{"compound": "Y2Ni5Si2", "space_group": "P4/mmm", "method": "GGA-PBEsol", "formation energy [eV per atom]": -0.6}
{"compound": "Mo2RuCo", "space_group": "P4/mmm", "method": "GGA-PBEsol", "volume [Å³ per atom]": 13}
{"compound": "HKP", "space_group": "P1, #1", "system": "+3% uniaxial strain along [100], other dimensions held", "method": "GGA-PBEsol", "mean distance to the nearest neighbour [Å]": 1.865, "shortest distance from K to its first shell of neighbours [Å]": 2.668, "longest distance from K to its first shell of neighbours [Å]": 2.726}
{"compound": "GaNi5P", "space_group": "P4/mmm, #123", "system": "-2% biaxial strain in the (100) plane", "method": "r²SCAN", "volume [Å³ per atom]": 11}